Simulation summary

| Crystal | System | Method | Remark | Log10 of the reaction probability per collision from the gas (300 °C, if the layer doesn't block it) |
|---|---|---|---|---|
| Ni(CH2CHCH2)(CH2CCH2)–H bond-breaking step Ni(CH2CHCH2)2* → Ni(CH2CHCH2)(CH2CCH2)* + H* on Si-terminated NiSi2(111) with 5.2 CH3 nm⁻² preadsorbed | surface cell area 1.15 nm² | harmonic transition-state theory on RPBE//rev-vdW-DF2 | the surface itself rearranges; may be too fast, as any rise to the separated fragments isn't counted | -25.4 |
| reaction Ni(CH2CHCH2)(Cp)* → Ni(Cp)* + CH2CHCH2* on Ni/Si-terminated NiSi(111) precovered with 2.6 N(CH3)2 per nm² | surface cell area 1.16 nm² | harmonic transition-state theory on RPBE//rev-vdW-DF2 | the barrier may be too high, as the path starts above the reactants' lowest state; the layer rearranges into a higher form than its reference, and a lower one may exist; any barrier to entering the layer is left out; may be too fast, as any rise to the separated fragments isn't counted | -21.1 |
| elementary step SiH2Cl2* → SiH2Cl* + Cl* on Si-terminated WSi2(112) (tetragonal phase) at an initial Cl* coverage of 8.0 nm⁻² | surface cell area 1.24 nm² | harmonic transition-state theory on rev-vdW-DF2 | this method missed its lab check on clean surfaces' barriers; the layer has a lower arrangement that the search missed; the barrier may be too high, as the path starts above the reactants' lowest state; the surface itself rearranges; counts from the reactant's rearranged layer; the top may be too high, as its layer is in a higher form than the reactant's; may include a further rebuilding of the surface | -20.6 |
| surface reaction CH3CH2OH_ads → CH2CH2OH_ads + H_ads on Mo(110) with 2.7 × 10¹⁴ cm⁻² of preadsorbed CH2CHCH2 | surface cell area 1.12 nm² | harmonic transition-state theory on r2SCAN+rVV10//rev-vdW-DF2 | the same calculation in rev-vdW-DF2 missed its lab check on clean surfaces' barriers; any barrier to entering the layer is left out | -2.8 |
| the reaction RuO4* → RuO3* + O* on Ru/Si-terminated CsCl-type RuSi(110) precovered with 6.2 Cl per nm² | 0.97 nm² cell | harmonic transition-state theory on r2SCAN+rVV10//rev-vdW-DF2 | the same calculation in rev-vdW-DF2 missed its lab check on clean surfaces' barriers; the saddle has no imaginary mode on a rigid slab; the surface itself rearranges; the layer rearranges into a higher form than its reference, and a lower one may exist; the search may have missed a lower arrangement of the layer; may be too fast, as any rise to the separated fragments isn't counted | 0.0 |
| *AlH(CH3)2 decomposition to *AlH(CH3) + *CH3 over the Al-terminated (100) facet of RuAl already covered by 13.0 F adatoms per nm² | surface cell area 1.07 nm² | harmonic transition-state theory on RPBE//rev-vdW-DF2 | the barrier may be too high, as the path starts above the reactants' lowest state; the saddle has no imaginary mode on a rigid slab; the surface itself rearranges; the layer rearranges into a higher form than its reference, and a lower one may exist; any barrier to entering the layer is left out; the saddle is mainly another motion than the bond's breaking | -15.9 |
| the reaction AlI3* → AlI2* + I* on Al-terminated Al3Ti(110) precovered with 3.6 N(CH3)2 per nm² | 1.4 nm² cell | harmonic transition-state theory on RPBE//rev-vdW-DF2 | the barrier may be too high, as the path starts above the reactants' lowest state; the saddle has no imaginary mode on a rigid slab; the layer rearranges into a higher form than its reference, and a lower one may exist; may be too fast, as any rise to the separated fragments isn't counted | -21.1 |
| reaction Zn(C2H5)2* → Zn(C2H5)* + C2H5* on Ru(0001) precovered with 3.1 Me-amd per nm² | 1.59 nm² cell, Me-amd: N,N'-dimethylacetamidinate | harmonic transition-state theory on r2SCAN+rVV10//rev-vdW-DF2 | the same calculation in rev-vdW-DF2 missed its lab check on clean surfaces' barriers; any barrier to entering the layer is left out; may be too fast, as any rise to the separated fragments isn't counted | 0.0 |
| reaction NiCp(NO)* → Ni(Cp)* + NO* on Al/Ni-terminated NiAl(110) precovered with 4.3 C2H5 per nm² | surface cell area 0.94 nm² | harmonic transition-state theory on r2SCAN+rVV10//rev-vdW-DF2 | the same calculation in rev-vdW-DF2 missed its lab check on clean surfaces' barriers; the barrier may be too high, as the path starts above the reactants' lowest state; the layer rearranges into a higher form than its reference, and a lower one may exist; may be too fast, as any rise to the separated fragments isn't counted | 0.0 |
| the reaction RhF6* → RhF5* + F* on Rh(111) precovered with 7.9 CO per nm² | 1.01 nm² cell | harmonic transition-state theory on r2SCAN+rVV10//rev-vdW-DF2 | the same calculation in rev-vdW-DF2 missed its lab check on clean surfaces' barriers; the energy of spin polarization is rev-vdW-DF2's; any barrier to entering the layer is left out; the slab's lower magnetic state isn't used; may be too fast, as any rise to the separated fragments isn't counted | 0.0 |
| Ni(CH2CHCH2)2* scission to Ni(CH2CHCH2)(CH2CHCH)* + H* over Ni-terminated δ-phase Ni2Si (100) (lattice axes b < a < c) carrying 2.9 preadsorbed N(CH3)2 per nm² | surface cell area 1.05 nm² | harmonic transition-state theory on RPBE//rev-vdW-DF2 | the layer rearranges into a higher form than its reference, and a lower one may exist; may be too fast, as any rise to the separated fragments isn't counted | -21.2 |
| the reaction Cu(P(CH3)3)(acac)* → Cu(CH3C(O)CHC(CH2)O)(P(CH3)3)* + H* on Al-terminated θ-CuAl2(001) precovered with 1.6 acac per nm² | 1.83 nm² cell, acac: acetylacetonate | harmonic transition-state theory on rev-vdW-DF2 | this method missed its lab check on clean surfaces' barriers; the surface itself rearranges; any barrier to entering the layer is left out; may be too fast, as any rise to the separated fragments isn't counted | 0.0 |